tetragonal Pd7InAs2 (I4/mmm) / r2SCAN+rVV10 / shear modulus G: 44 GPa / E: 121 GPa
triclinic Na3NiO3 (P-1) / r2SCAN+U / maximum local moment m_max: 1.84 μ_B / volume magnetization μ0M: 0.00 T / FM stabilisation energy against the most favourable competing order: -2 meV per magnetic atom
ZnBeO2 (I-42d) / a thermal average over PBEsol's bands (fitted to HSE06's) / HSE06 conductivity effective mass of electrons: 0.398 mₑ
Sr8Bi4OF2 (I4/mmm) / DFT-r2SCAN / average volume per atom: 30.1 Å^3/atom
orthorhombic La3ZnSi2 (Pnma) / r2SCAN+rVV10, harmonic / lowest r2SCAN vibrational frequency among modes that double the unit cell (negative for an imaginary mode): 27 cm⁻¹ / largest vibrational wavenumber at the Brillouin-zone centre (r2SCAN, LO shift omitted): 275 cm⁻¹ / lowest zone-centre optical mode frequency calculated with r2SCAN (negative if imaginary): 39 cm⁻¹ / average phonon frequency ⟨ω⟩ calculated with r2SCAN: 143 cm⁻¹ / r2SCAN ZPE: 26.6 meV per atom / r2SCAN ratio of the top to the bottom of the first phonon gap (1 if gapless): 1.13
rhombohedral In3Se2 (R-3m) / r2SCAN+rVV10, for the best-conducting or the mean polarisation (remark: above a zero of ε1 at 1.68 eV that is too damped to count) / energy of the lowest-lying plasmon mode for the most conducting or the mean polarization: 13.33 eV
Sc2TiO5 (Cmcm) / r2SCAN+U / incompressibility: 176 GPa
SrTi2O5 (Cmcm) / HSE06, on the structure from r2SCAN, of the electrons alone, at long wavelengths / optical birefringence from the HSE06 hybrid functional: 0.053 / HSE06 refractive index: 2.171